crystal & system & theory & remark & desorption energy (E_des) of the etch product [eV] \\
\hline
fluorinated α-Al2O3(0001), with 15.3 F per nm² & reaction AlI2* + F* → Al vacancy + AlFI2(g) at a top Al atom (originally bonded to 3 O and 3 F), 1.37 nm² cell & ωB97M-V//r²SCAN+rVV10 & not checked against measurements & 1.64 \\
ScF3(100) at its fivefold site & reaction ScCl2* + F* → Sc vacancy + ScFCl2(g) at a top Sc atom (originally bonded to 5 F), 1.62 nm² cell & RPBE//r²SCAN+rVV10 & not checked against measurements; a state may be metastable; the vacancy's form may be peculiar to r2SCAN+rVV10 & 3.85 \\
bare amorphous HfO2 & reaction Hf(HCOO)4* + 4 H* (on O) → Hf vacancy holding 4 H + Hf(HCOO)4(g) at a top Hf atom (originally bonded to 5 O), 1.19 nm² cell & RPBE//r²SCAN+rVV10 & not checked against measurements; a state may be metastable; one patch of a glass that a learned potential made & 1.27 \\
amorphous GaF3 & reaction GaCl* + 2 F* → Ga vacancy + GaF2Cl(g) at a top Ga atom (originally bonded to 5 F), 1.39 nm² cell & HSE06-D3(BJ)//r²SCAN+rVV10 & not checked against measurements; one site of one small amorphous model & 2.76 \\
amorphous AlOF & reaction Al(Me2amd)2* + F* → Al vacancy + AlF(Me2amd)2(g) (Me2amd = N,N'-dimethylacetamidinate) at a top Al atom (originally bonded to 4 F and 2 O), in a rebuilt form of the surface, 1.39 nm² cell & r²SCAN+rVV10 & not checked against measurements; a state may be metastable; one site of one small amorphous model & 4.66 \\
α-AlF3, (11-20) surface & reaction AlH2* + F* → Al vacancy + AlH2F(g) at a top Al atom (originally bonded to 5 F), 1.39 nm² supercell & RPBE//r²SCAN+rVV10 & not checked against measurements & 1.95 \\
ZnF2(110) slab & reaction Zn(NMe2)* + F* → Zn vacancy + ZnF(NMe2)(g) at a top Zn atom (originally bonded to 5 F), 1.65 nm² supercell & RPBE//r²SCAN+rVV10 & not checked against measurements & 0.65 \\
LaF3(0001) & reaction La(C2H5)3* → La vacancy + La(C2H5)3(g) at a top La atom (originally bonded to 9 F), 1.33 nm² cell & RPBE//r²SCAN+rVV10 & not checked against measurements & 0.57 \\